First-principles data

[r²SCAN+rVV10] tetragonal (P42/nmc) HfO2 with Yb on 18.8% of the cation sites and compensating vacancies on 4.69% of the O sites, stress-free, one quasi-random Hf26Yb6O61 cell (remark: the tetragonal cell is distorted, and is tetragonal only on average; nearer to cubic than to tetragonal): mean Yb charge state from Bader partitioning, positive for electron loss = 2.23 e, mean Hf charge state from Bader partitioning, positive for electron loss = 2.73 e, mean O charge state from Bader partitioning, positive for electron loss = -1.38 e